{"formula": "AuFr4Br3", "sg": "Cmmm", "xc": "HSE06", "E_form [eV/atom]": -1.46}
{"formula": "ZrSiC2", "sg": "Cm", "xc": "r²SCAN-L", "effective mass of electrons [m_e]": 0.53}
{"formula": "CdZn2Se3", "sg": "Cmc21", "xc": "PBEsol", "atomic volume [A^3/atom]": 24.1}
{"formula": "RuAlAs", "sg": "P4/nmm", "xc": "PBEsol", "electrical resistivity at 300 K [uOhm cm]": 38.7}
{"formula": "InAuTe4", "sg": "C2/m", "case": "(001) plane strained biaxially by +3%, remaining dimensions unchanged", "xc": "r²SCAN", "remark": "without LO-TO splitting", "highest Γ-point phonon frequency [1/cm]": 185}
{"formula": "SnGaPd", "sg": "F-43m", "xc": "PET-OMAD-S (machine-learned potential)", "atomic volume [A^3/atom]": 19.6}
{"formula": "Al3Cu2Rh", "sg": "P4/mmm", "xc": "r²SCAN", "E_form [eV/atom]": -0.53}
{"formula": "Mn2PtGe", "sg": "P4/mmm", "case": "-3.6% uniaxial strain along [100]", "xc": "r²SCAN", "lattice parameter c [Å]": 3.910, "D_calc [g cm⁻³]": 10.62, "average distance from each atom to its closest neighbor [Å]": 2.721, "shortest Mn–neighbor distance in the first coordination shell [Å]": 2.721, "distance from Mn to its farthest first-shell neighbor [Å]": 2.792, "mean lateral strain ε_lat [%]": 1.368}